Compound & Space group & Case & Functional & Remark & Result \\
\hline
HfSc$_{8}$Ge$_{3}$N$_{3}$ & Cm & dopants far apart & r2SCAN & doubtful: the reference from which the result counts may be unsound & interaction energy of the pair (negative for attraction) 0.258 eV \\
Ti$_{2}$WCo$_{3}$Ge$_{3}$ & Amm2 & (010) slab, film thickness 10.5 Å & PBEsol & - & density of states within about 0.2 eV of the Fermi level 0.890 states/eV per atom; spin polarisation near the Fermi level -15.60 %; largest spin moment on one atom 0.975 μB \\
KZnP & P63/mmc & Ge substituting for P, 1 in 8 & RS-DDH & - & calculated gap between filled and empty levels 0.000 eV \\
In$_{3}$Te$_{4}$ & R$\bar{3}$m & Gd-on-In substitution (GdIn) (site 1 of 2), 1 in every 12 substituted & r2SCAN+D3(BJ) & - & substitution energy -2.23 eV \\
CaMn2NP & - & (100) film, about 7 Å thick (on the ordered crystal's own axes), with Zn for the outermost Mn & HSE12s & - & largest spin moment on one atom 3.281 μB \\
La$_{2}$Ni$_{4}$AuSb$_{3}$ & P$\bar{4}$m2 & Hg-on-Au substitution (HgAu), 1 in every 4 substituted & SOGGA & - & substitution energy 0.25 eV \\
CaZnPH & R$\bar{3}$m & - & PET-OMAD-S (machine-learned potential) & without LO-TO splitting & highest zone-center phonon frequency 1256 cm⁻¹ \\
TiTaO$_{4}$ & P2/c & - & optB88-vdW & - & density of states within about 0.4 eV of the Fermi level 0.484 states/eV per atom; spin polarisation near the Fermi level 66.42 %; largest spin moment on one atom 0.736 μB \\
LuGaO$_{3}$ & R$\bar{3}$c & - & PBEsol & - & volume 10.7 Å³ per atom \\
Mg5Ta3N8 & R-3m & neutral N vacancy (next to 3 Mg and 3 Ta), 32-atom cell & r2SCAN+D3(BJ)-ATM & - & density of states within about 0.4 eV of the Fermi level 0.180 states/eV per atom \\
La2Pd3InSn4 & P-4m2 & neutral Sn vacancy (site 2 of 3), 30-atom cell & WC & - & density of states within about 0.4 eV of the Fermi level 0.469 states/eV per atom \\
Nb$_{6}$AgHg$_{3}$ & Amm2 & - & PBEsol & - & calculated band gap 0.00 eV \\
Li2PdZnO4 & P2/m & - & vdW-DF & - & volume 10.1 Å³ per atom \\
Ga$_{5}$AlN$_{4}$P$_{2}$ & P3 & neutral P vacancy (VP) (next to 4 Ga), 36 atoms per supercell & rMS-RPBEl & - & calculated widest gap near the Fermi level 0.927 eV; calculated gap between filled and empty levels 0.000 eV \\
WIr$_{2}$Al$_{8}$ & Immm & (001) slab, film thickness 11.0 Å & PBEsol & - & work function 4.77 eV \\
CsCl-type iron monosilicide & - & Ni-on-Fe substitution (NiFe), 1 in every 16 substituted & rMS-RPBEl & - & spin polarisation near the Fermi level 14.51 %; net spin moment of the cell 2.004 μB; largest spin moment on one atom 0.431 μB \\